Simulation summary

Compound, Functional, Remark, "Log10 of the rate constant in cm³ molecule⁻¹ s⁻¹ (100 °C, high-pressure limit)", "Log10 of the rate constant in cm³ molecule⁻¹ s⁻¹ (200 °C, high-pressure limit)", "Log10 of the rate constant in cm³ molecule⁻¹ s⁻¹ (300 °C, high-pressure limit)", "Log10 of the rate constant in cm³ molecule⁻¹ s⁻¹ (400 °C, high-pressure limit)"
vapor-phase SiF2 insertion into a bond of SiH2Cl2 producing SiH2ClSiClF2, transition-state theory with Eckart tunneling on ωB97M-V//ωB97X-D3(BJ), this method missed its lab check on rates; may be far slower at low pressure, -24.1, -22.0, -20.7, -19.7